| Crystal | Symmetry | Theory | Remark | Formation energy [eV per atom] |
|---|---|---|---|---|
| V6Zn2CSe | P4/mmm | DFT (PBEsol) | - | 0.3 |
| BaPbZr2O6 | Pmm2 | DFT (PBEsol) | - | -2.9 |
| InTi2N MAX phase | - | DFT (PBE) | - | -1.1 |
| RhCo3 | Cmmm | DFT (r2SCAN) | doubtful: it includes the strain energy of another functional's geometry | 0.0 |